Simulation summary

Formula & Symmetry & System & Functional & Remark & Result \\
\hline
NiInSn & No. 216 & - & r2SCAN & - & volume 19.5 Å³/atom \\
TiPdIn(10-10) & No. 194 & t_film = 4.0 Å & r2SCAN+D3(BJ) & - & work function 4.49 eV \\
ZrTi4NbN6 & No. 156 & - & r2SCAN & - & lattice constant a 3.051 Å; lattice constant c 15.06 Å \\
Ti2Mo2C3 & No. 166 & N dopant on a C site (NC) (next to 6 Ti), substitution level 1/12 & PBEsol & - & substitution energy -2.33 eV \\
Mg9In2Sn & No. 123 & neutral In self-interstitial (In(i)), 24-atom supercell & TPSS & - & density of states within about 0.4 eV of the Fermi level 0.391 states/eV per atom \\
TiVMoCo & No. 216 & neutral Ti monovacancy (v(Ti)), 32-atom supercell, elemental reference states & r2SCAN & - & formation energy 3.55 eV \\
CaCr2O6 & No. 12 & - & HSE06 & - & largest spin moment on one atom 1.117 μB \\
Ta3Ru & No. 223 & - & r2SCAN & - & lattice constant a 5.134 Å \\
La2Cu2Al3Ga3 & No. 5 & - & WC & doubtful: it includes the strain energy of another functional's geometry & formation energy -0.56 eV/atom \\
Ti2Sn3SSe9 & Cm & - & r2SCAN+D3(BJ) & - & density of states within about 0.4 eV of the Fermi level 0.324 states/eV per atom \\
Ca2Zn3Ge(110) & No. 26 & t_film = 11.4 Å & BEEF-vdW & - & work function 4.42 eV \\
FeSeS(001) & No. 198 & t_film = 8.3 Å & HSE06 & - & surface energy 0.92 J/m2 \\